Simulation summary

Calculations on AgAuRu2Se5 (silver gold ruthenium selenide) [Pca21] (spin-unpolarized) with r²SCAN+rVV10 yield an E_form of -0.3 eV/atom.